## InSbGeTe$_{4}$ (R3m, No. 160), neutral antisite Sb on the Te sublattice (next to 3 Ge and 3 Sb), periodic cell with 28 atoms
r2SCAN+rVV10 results
average outward relaxation of the first-neighbor shell around the defect: -0.079 Å
largest atomic shift in the host crystal: 0.123 Å

## Zr5Ta3Co2Ni2 (Cm)
DFT-PBEsol results
density of states within about 0.4 eV of the Fermi energy: 1.038 states/eV per atom
ΔH$_{mix}$ relative to Ta$_{4}$CoNi (Cmme) and Zr$_{4}$CoNi (Cmme): 35.82 meV atom⁻¹

## MnAlF$_{5}$ (Cmcm, No. 63), Ge-for-Al substitution, sublattice concentration 1/6
DFT-r2SCAN results
largest local spin magnetic moment μ$_{spin}$: 4.374 Bohr magnetons

## La$_{2}$PtAl$_{3}$ (R$\bar{3}$m, No. 166), Zn-for-Al substitution, sublattice concentration 1/12
MACE-MPA-0 (machine-learned potential) results
substitutional energy: 0.4 eV

## half-Heusler TiRhSb (F-43m), (110) surface, 4.3 Å film
DFT-r2SCAN results
average nearest-neighbor distance: 2.418 Å
film thickness t from the outermost nuclear positions: 2.683 Å
smallest interatomic separation: 2.291 Å

## In$_{5}$Ga$_{3}$As$_{8}$ (R3, No. 146), Hg-for-Ga substitution, sublattice concentration 1/6
AK13 results
calculated E$_{LUMO}$ − E$_{HOMO}$: 0.000 eV

## Ti$_{3}$MoC$_{3}$ (001) surface (Cmcm, No. 63), film thickness 10.7 Å
DFT-HSE06 results
calculated E$_{g}$: 0.0 eV

## Ca$_{2}$Pt$_{3}$AgGe$_{4}$ (P$\bar{4}$m2, No. 115), neutral Pt vacancy defect (4-fold site), periodic cell with 30 atoms
DFT-PBEsol results
density of states within about 0.4 eV of the Fermi energy: 0.456 states/eV per atom